Q: What does PBEsol give for a sheet of Bi2In2SeTe5 (remark: doubtful)?
A: The electron affinity is 4.62 eV.

Task: estimate the HSE06 result for tin oxide (SnO₂) (P3₂21).
Answer: calculated smallest valence-to-conduction band gap at the same k-point 3.407 eV
Measurements on SnO2 (rutile, P42/mnm) find a band gap of 3.5 eV.